Ta2Nb4CN2 (C2), -1% uniaxial strain along [001] | r2SCAN | near-Fermi-level density of states (DOS, window half-width ≈ 0.2 eV): 0.304 states/eV per atom | strain energy Es: 1.571 meV atom⁻¹ | uniaxial normal stress (compression negative): -3.742 GPa
MoRu3 (Imm2, no. 44), +1.5% uniaxial strain along [001] | PBE | near-Fermi-level density of states (DOS, window half-width ≈ 0.2 eV): 0.856 states/eV per atom | average Fermi velocity: 4.893 10⁵ m/s
NbVN2 (Pmma, no. 51), +1.5% biaxial strain in the (010) plane, other dimensions held | rev-vdW-DF2 | near-Fermi-level density of states (DOS, window half-width ≈ 0.2 eV): 0.313 states/eV per atom
Li3Cu3PAs (P3m1, no. 156) | r2SCAN | near-Fermi-level density of states (DOS, window half-width ≈ 0.2 eV): 0.052 states/eV per atom